First-principles data

1. CdCN₂ in R3̄m: r²SCAN electron density-of-states effective mass 0.697 m0, effective electron mass mn* in the direction of lowest mass 0.67 m0, maximum directional electron effective mass 0.757 m0, smallest vertical energy difference between the electron band and the next band near the CB edge 4.06 eV, hole density-of-states effective mass 5.067 m0, hole effective mass in the lightest direction 0.541 m0
2. scheelite-type YAsO₄: r²SCAN electron density-of-states effective mass 0.53 m0, effective electron mass mn* in the direction of lowest mass 0.51 m0, maximum directional electron effective mass 0.59 m0, interband spacing to the next-higher band at the electron band edge 1.41 eV, hole density-of-states effective mass 7.86 m0, hole effective mass in the lightest direction 2.95 m0